[r²SCAN+rVV10 with HSE06 band edges] strontium tungstate (001) (I41/a)/antimony trisulfide (100) (Pnma) interface: Ev(SrWO4) - Ev(Sb2S3) = -2.42 eV, Ec(SrWO4) - Ec(Sb2S3) = 1.75 eV
[r²SCAN+rVV10 with HSE06 band edges] tin(IV) fluoride (001) (I4/mmm)/cadmium sulfide (110) (F-43m) interface, coincidence cell 2: Ev(SnF4) - Ev(CdS) = -5.23 eV, Ec(SnF4) - Ec(CdS) = -1.80 eV